TiMoB (Cmcm) | DFT-r2SCAN | principal component of the electric field gradient at the titanium site 1.13 ×10²¹ V/m² | Ti quadrupolar asymmetry parameter η_Q 0.07 | absolute value of eQV_zz/h at the titanium nucleus 6.72 MHz | maximum titanium nuclear quadrupole resonance (NQR) frequency 1.44 MHz | principal component of the electric field gradient at the molybdenum site -2.42 ×10²¹ V/m² | Mo quadrupolar asymmetry parameter η_Q 0.92